First-principles data

When Ac2ZnMnO6 (space group No. 12) is calculated with r²SCAN+U, the V_zz at the Zn nucleus is 0.36 ×10²¹ V/m², the EFG asymmetry (Zn) is 0.60, the Zn NQCC (absolute value) is 1.07 MHz, the highest nuclear quadrupole resonance frequency of zinc is 0.301 MHz, the V_zz at the Mn nucleus is -0.119 ×10²¹ V/m² and the EFG asymmetry (Mn) is 0.48.

When PaO2I (space group Cmcm) is calculated with r²SCAN+rVV10, the V_zz at the Pa nucleus is 34.4 ×10²¹ V/m², the EFG asymmetry (Pa) is 0.41, the V_zz at the I nucleus is -18.5 ×10²¹ V/m², the EFG asymmetry (I) is 0.07, the I NQCC (absolute value) is 308 MHz and the highest nuclear quadrupole resonance frequency of iodine is 92.4 MHz.

We ran r²SCAN on Y2Hf4In3N3 (space group No. 15) and found that its V_zz at the Y nucleus is 4.32 ×10²¹ V/m² and its EFG asymmetry (Y) is 0.43.

We ran r²SCAN on Ba2AgTl3 (space group Cm) and found that its V_zz at the Ag nucleus is 6.51 ×10²¹ V/m² and its EFG asymmetry (Ag) is 0.06.

When Ba2Sr3Al5Sn (space group No. 187) is calculated with r²SCAN, the V_zz at the Ba nucleus is 0.08 ×10²¹ V/m², the EFG asymmetry (Ba) is 0.00, the Ba NQCC (absolute value) is 0.443 MHz, the highest nuclear quadrupole resonance frequency of barium is 0.221 MHz, the V_zz at the Sn nucleus is -2.33 ×10²¹ V/m² and the EFG asymmetry (Sn) is 0.00.

We ran r²SCAN+rVV10 on NbV3O10 (space group No. 115) and found that its V_zz at the Nb nucleus is 3.61 ×10²¹ V/m², its EFG asymmetry (Nb) is 0.00, its Nb NQCC (absolute value) is 27.9 MHz and its highest nuclear quadrupole resonance frequency of niobium is 4.66 MHz.

When Zr2NiGa8 (space group P4/mmm) is calculated with r²SCAN, the V_zz at the Zr nucleus is -1.25 ×10²¹ V/m², the EFG asymmetry (Zr) is 0.00, the Zr NQCC (absolute value) is 5.32 MHz, the highest nuclear quadrupole resonance frequency of zirconium is 1.60 MHz, the V_zz at the Ni nucleus is 0.84 ×10²¹ V/m² and the EFG asymmetry (Ni) is 0.00.

When CaAu2SnS4 (space group No. 23) is calculated with r²SCAN+rVV10, the V_zz at the S nucleus is -11.8 ×10²¹ V/m², the EFG asymmetry (S) is 0.80, the S NQCC (absolute value) is 19.9 MHz and the highest nuclear quadrupole resonance frequency of sulfur is 10.9 MHz.